DFT results

crystal & case & method & remark & result \\
\hline
interstitial H near the interface of HfO2/SiO2 on Si(110) & 1.7 Å into the amorphous SiO2 from interface 4, the lower (110) face of Si against SiO2, bonded to 1 O at charge +1, bonded to 2 Hf at charge -1 & r²SCAN & one site in one model; its depth differs with its charge; the same calculation in HSE06 missed its lab check & transition level above valence band of Si (+1/-1) 0.56 eV \\
Si dangling bond (backed by three O) near the interface of SiO2 on Si(001) under 1.5% biaxial tension & 3.6 Å into the a-SiO2 from interface 2 & r²SCAN & one site in one model; one charge is only metastable; a lower electronic state wasn't relaxed; the same calculation in HSE06 missed its lab check & transition level above valence band of Si (0/-1) 1.26 eV \\